Simulation summary

formula & space group & case & method & shortest distance between the two Hg atoms [Å] \\
\hline
Ti2TaNbAl10Hg2 & P4mm & middle pair & r2SCAN meta-GGA & 5.175 \\